Computed values

PbBi<sub>2</sub>Se<sub>4</sub>, 2D sheet, uniaxially strained in-plane by +2%, normal to a shortest lattice vector by r²SCAN → average nearest-neighbor distance 2.946 Å, thickness t measured between outermost atomic centres 10.52 Å, shortest Pb nearest-neighbour distance 3.062 Å, longest Pb bond length in the first coordination shell 3.073 Å, lateral strain ε<sub>lat</sub> (in-plane) -0.504 %
HfSn<sub>3</sub>S<sub>3</sub>Se<sub>5</sub> in Pm, -2.25% biaxial strain in (001), no Poisson relaxation by PBE+D3(BJ) → average nearest-neighbor distance 2.602 Å, shortest Se nearest-neighbour distance 2.664 Å, longest Se bond length in the first coordination shell 2.730 Å
Ag3AsS3 in R3c, -3.6% biaxial strain in the (0001) plane, other dimensions held by r²SCAN → average nearest-neighbor distance 2.333 Å, shortest Ag nearest-neighbour distance 2.412 Å, longest Ag bond length in the first coordination shell 2.430 Å
LaAlO<sub>3</sub> in I4/mcm, strained +3% in shear between [110] and [001] by r²SCAN → average nearest-neighbor distance 2.022 Å, shortest Al nearest-neighbour distance 1.898 Å, longest Al bond length in the first coordination shell 1.906 Å
PtPdSi<sub>2</sub> in Pmn2<sub>1</sub>, -3% biaxial strain in (001), no Poisson relaxation by LDA → average nearest-neighbor distance 2.385 Å, shortest Pd nearest-neighbour distance 2.382 Å, longest Pd bond length in the first coordination shell 2.824 Å
Nb<sub>3</sub>SnSe<sub>2</sub>S<sub>6</sub>, 2D sheet, biaxially strained in plane by +3% by GGA-PBEsol → average nearest-neighbor distance 2.508 Å, thickness t measured between outermost atomic centres 3.204 Å, shortest Nb nearest-neighbour distance 2.461 Å, longest Nb bond length in the first coordination shell 2.651 Å
AuPdSn<sub>2</sub> in P-3m1, with the lattice vectors of AuInSn<sub>2</sub> by GGA-PBE → average nearest-neighbor distance 2.997 Å, average nearest-neighbor distance at the 8-coordinate Pd site 2.997 Å
LaAgTa<sub>2</sub>O<sub>7</sub> in I-4m2, +2% uniaxial deformation along [110], cell otherwise fixed by GGA-PBE → average nearest-neighbor distance 2.061 Å, shortest O nearest-neighbour distance 1.813 Å, longest O bond length in the first coordination shell 2.240 Å
Ta<sub>2</sub>W<sub>2</sub>MoS<sub>10</sub>, 2D sheet by r²SCAN → average nearest-neighbor distance 2.418 Å, thickness t measured between outermost atomic centres 3.112 Å, cell parameter a 3.259 Å, b 28.23 Å, average nearest-neighbor distance at the 6-coordinate Ta site 2.453 Å
SnGe<sub>2</sub>SeTe<sub>2</sub> in P3m1, strained +5.4% in shear between [0001] and [1-100] by LDA → average nearest-neighbor distance 2.803 Å, shortest Sn nearest-neighbour distance 2.810 Å, longest Sn bond length in the first coordination shell 2.833 Å
κ-Fe<sub>3</sub>AlC, +1.5% uniaxial deformation along [001], cell otherwise fixed by GGA-PBEsol → average nearest-neighbor distance 2.016 Å, shortest C nearest-neighbour distance 1.856 Å, longest C bond length in the first coordination shell 1.884 Å
Sc<sub>3</sub>InAlN<sub>5</sub> in Imm2, +1.5% biaxial strain in (001), no Poisson relaxation by GGA-PBE → average nearest-neighbor distance 2.199 Å, shortest In nearest-neighbour distance 2.284 Å, longest In bond length in the first coordination shell 2.333 Å
W<sub>3</sub>MoS<sub>2</sub>Se<sub>6</sub> in Pm, +4.5% uniaxial deformation along [010], cell otherwise fixed by PBE+D3(BJ) → average nearest-neighbor distance 2.471 Å, shortest Mo nearest-neighbour distance 2.406 Å, longest Mo bond length in the first coordination shell 2.553 Å
wurtzite InAs, with the lattice vectors of InP by GGA-PBE → average nearest-neighbor distance 2.579 Å, average nearest-neighbor distance at the 4-coordinate As site 2.580 Å
InGaAl2Se6 in R3, +3.38% shear strain between [0001] and [1-100] by GGA-PBEsol → average nearest-neighbor distance 2.537 Å, shortest Al nearest-neighbour distance 2.510 Å, longest Al bond length in the first coordination shell 2.663 Å
MgCuO2 in P4mm, on the lattice of MgSnO2 by rev-vdW-DF2 → average nearest-neighbor distance 1.971 Å, average nearest-neighbor distance at the 4-coordinate Cu site 1.974 Å